Computed values

DFT (PBE) gives YSc₂In₂N₅ [#71] a B0 of 170 GPa.